crystal	symmetry	theory	result
Au4SiP8	I41/a	DFT-r2SCAN	mean Bader charge (Au) -0.12 e; mean Bader charge (Si) 2.03 e; mean Bader charge (P) -0.19 e
NbIr2Zn	I4/mmm	DFT-r2SCAN	mean Bader charge (Nb) 1.59 e; mean Bader charge (Ir) -1.00 e; mean Bader charge (Zn) 0.41 e